r²SCAN gives monoclinic Mg3OsH8 (C2) a scattering efficiency S of the strongest band at Raman shifts from 1800 to 2800 cm⁻¹ of 666.0 10⁻⁹ per cm and steradian. r²SCAN gives orthorhombic Rb2RhH7 (Fmm2) a scattering efficiency S of the strongest band at Raman shifts from 1800 to 2800 cm⁻¹ of 134.8 10⁻⁹ per cm and steradian. r²SCAN gives cubic rubidium tetrahydroborate (F-43m) a scattering efficiency S of the strongest band at Raman shifts from 1800 to 2800 cm⁻¹ of 196.2 10⁻⁹ per cm and steradian. r²SCAN gives TlBH4 (Cmcm) a scattering efficiency S of the strongest band at Raman shifts from 1800 to 2800 cm⁻¹ of 433.0 10⁻⁹ per cm and steradian. r²SCAN predicts that Ca2OsH6 (Fm-3m) has a scattering efficiency S of the strongest band at Raman shifts from 1800 to 2800 cm⁻¹ of 427.5 10⁻⁹ per cm and steradian. r²SCAN gives Ca2RhH7 (R-3m) a scattering efficiency S of the strongest band at Raman shifts from 1800 to 2800 cm⁻¹ of 640.7 10⁻⁹ per cm and steradian. r²SCAN predicts that tetragonal Cd(BH4)2 (cadmium borohydride) (P-4n2) has a scattering efficiency S of the strongest band at Raman shifts from 1800 to 2800 cm⁻¹ of 317.0 10⁻⁹ per cm and steradian.